compound  system  theory  remark  lg of the substrate-to-substrate uptake rate ratio, W(110) divided by Si$_{3}$N$_{4}$, T = 150 °C  lg of the substrate-to-substrate uptake rate ratio, W(110) divided by Si$_{3}$N$_{4}$, T = 250 °C  lg of the substrate-to-substrate uptake rate ratio, W(110) divided by Si$_{3}$N$_{4}$, T = 350 °C
W(110) (bare) against a-Si$_{3}$N$_{4}$ terminated by NH$_{2}$ at 4.3 per nm² and NH at 4.3 per nm²  initial uptake of (cyclopentadienyl)trimethoxohafnium after the inhibitor acetylacetone (enol) (100 Pa; a full layer wherever it stays), precursor pressure of 10 Pa  transition-state theory on rev-vdW-DF2//r2SCAN+rVV10 (no better than guessing on published processes)  this method missed its lab check on sticking probabilities; first steps on ideal surfaces, not a film's selectivity; one patch of a glass that a learned potential made; the slab has a lower form; this approach missed its lab check on selectivity; uptake on W(110) is rough  -14.9  -12.7  -11.0